Calculated properties

LAK on r2SCAN geometries gives an O atom (neighbours Zn at 1.94 Å (which has 4 O), In at 2.05 Å (3 O), In at 2.11 Å (5 O); 3.86 Å from the defect) at an O vacancy (charge +1; the missing O was bonded to 1 In and 3 Zn; nearest metals In at 2.0 Å, Zn at 2.4 Å, Zn at 2.5 Å, Zn at 2.7 Å and Zn at 3.7 Å) in amorphous InGaZnO_x (In/Ga/Zn molar ratio 5/1/6) (remark: a learned potential made the glass; this form is never the stable one in HSE06) a net s spin on the atom (in its PAW sphere) of 0.003 electrons and a net p spin on the atom (in its PAW sphere) of 0.049 electrons. LAK on r2SCAN geometries gives an H atom (neighbours Zn at 1.82 Å (which has 4 O), Zn at 1.84 Å (4 O); nearest O at 2.49 and 2.49 Å) with the most spin in its sphere at interstitial H (charge 0; as H on metal; nearest metals Zn at 1.8 Å, Zn at 1.8 Å, Zn at 2.7 Å, Zn at 2.9 Å and Zn at 2.9 Å) in Ga-Zn-O in the amorphous phase (Ga:Zn at. ratio 1:5) (remark: a learned potential made the glass; this form is never the stable one in HSE06) a net s spin on the atom (in its PAW sphere) of 0.170 electrons. LAK on r2SCAN geometries gives an O atom (neighbours Ga at 1.85 Å (which has 3 O), Ga at 1.90 Å (4 O), In at 2.19 Å (5 O); 3.07 Å from the defect) at an O vacancy (charge +1; the missing O was bonded to 1 In, 1 Ga and 2 Zn; nearest metals Ga at 1.9 Å, Zn at 2.2 Å, Zn at 2.3 Å, In at 2.5 Å and Zn at 3.3 Å) in a-InGaZnO4 (remark: a learned potential made the glass; it may ionize in a larger cell; this form is never the stable one in HSE06) a net s spin on the atom (in its PAW sphere) of 0.007 electrons and a net p spin on the atom (in its PAW sphere) of 0.042 electrons. r²SCAN predicts that a Ga atom (neighbours O at 1.82, 1.83 and 1.84 Å; nearest metal Ga at 2.67 Å; 1.9 Å from the defect) with the most spin in its sphere at an O vacancy (charge +1; the missing O was bonded to 2 Ga and 1 Zn; nearest metals Ga at 1.9 Å, Ga at 1.9 Å, Zn at 2.8 Å, Ga at 3.2 Å and Ga at 3.3 Å) in amorphous InGaZnO_x (In/Ga/Zn molar ratio 1/3/2) (remark: a learned potential made the glass; this form is never the stable one in HSE06) has a net s spin on the atom (in its PAW sphere) of 0.055 electrons, a net p spin on the atom (in its PAW sphere) of 0.094 electrons and a net d spin on the atom (in its PAW sphere) of 0.015 electrons. r²SCAN predicts that an In atom (neighbours O at 2.04, 2.13, 2.14, 2.23 and 2.23 Å; nearest metal Ga at 2.95 Å; 4.39 Å from the defect) at an O vacancy (charge +1; the missing O was bonded to 1 In and 2 Ga; nearest metals Ga at 1.8 Å, Ga at 1.9 Å, In at 2.0 Å, Ga at 3.0 Å and Ga at 3.3 Å) in In-Ga-O in the amorphous phase (In:Ga at. ratio 1:2) (remark: a learned potential made the glass; this form is never the stable one in HSE06) has a net s spin on the atom (in its PAW sphere) of 0.006 electrons, a net p spin on the atom (in its PAW sphere) of 0.002 electrons and a net d spin on the atom (in its PAW sphere) of 0.000 electrons. LAK on r2SCAN geometries predicts that an O atom (neighbours Ga at 1.85 Å (which has 3 O), Ga at 1.85 Å (4 O), Ga at 1.92 Å (5 O); 2.95 Å from the defect) at an O vacancy (charge +1; the missing O was bonded to 1 In and 2 Ga; nearest metals Ga at 1.7 Å, Ga at 2.2 Å, In at 2.5 Å, Ga at 3.1 Å and Ga at 3.4 Å) in amorphous InGaZnO_x (In/Ga/Zn molar ratio 1/4/1) (remark: a learned potential made the glass; this form is never the stable one in HSE06) has a net s spin on the atom (in its PAW sphere) of 0.008 electrons and a net p spin on the atom (in its PAW sphere) of 0.061 electrons. r²SCAN gives an In atom (neighbours O at 2.05, 2.11, 2.21 and 2.27 Å; nearest metal Zn at 2.79 Å; 2.06 Å from the defect) with the most spin in its sphere at an O vacancy (charge +1; the missing O was bonded to 2 In and 2 Zn; nearest metals Zn at 1.7 Å, In at 2.1 Å, Zn at 2.3 Å, In at 2.4 Å and In at 3.8 Å) in amorphous InGaZnO_x (In/Ga/Zn molar ratio 3/1/1) (remark: a learned potential made the glass; it may ionize in a larger cell; this form is never the stable one in HSE06) a net s spin on the atom (in its PAW sphere) of 0.079 electrons, a net p spin on the atom (in its PAW sphere) of 0.054 electrons and a net d spin on the atom (in its PAW sphere) of 0.011 electrons. r²SCAN gives a Zn atom (neighbours O at 1.94, 1.96 and 2.10 Å; nearest metal In at 2.94 Å; 4.8 Å from the defect) with the most spin in its sphere at an O vacancy holding one H (charge 0; as H on metal; the missing O was bonded to 1 In and 2 Zn; nearest metals Zn at 1.8 Å, In at 2.2 Å, Zn at 2.5 Å, Zn at 2.8 Å and Zn at 3.0 Å) in amorphous InGaZnO_x (In/Ga/Zn molar ratio 1/3/6) (remark: a learned potential made the glass; it may ionize in a larger cell; this form is never the stable one in HSE06) a net s spin on the atom (in its PAW sphere) of 0.070 electrons, a net p spin on the atom (in its PAW sphere) of 0.051 electrons and a net d spin on the atom (in its PAW sphere) of -0.002 electrons.